- gallium zinc oxide (amorphous, 2 Ga per 1 Zn), Ga atom (bonded to 4 O; 2.93 Å from the defect) at an O vacancy with one H 4.1 Å away (charge -1; as H on metal; the missing O was bonded to 2 Ga and 1 Zn; the metals nearest to the vacant site are Zn at 1.3 Å, Ga at 1.4 Å, Ga at 2.5 Å, Ga at 3.3 Å and Ga at 3.7 Å): r2SCAN meta-GGA (remark: not checked against measurements; a learned potential made the glass; metals trap two of the electrons; includes a lasting rearrangement of the glass; without the cell's charged background, about 0.2 eV higher per unit of positive charge; with the core hole its sign may differ) initial-state gallium 1s core-electron binding energy minus its mean value in the film without defects -0.03 eV, initial-state Ga 1s core-level shift (CLS) from the same atom's binding energy in the pristine structure -0.16 eV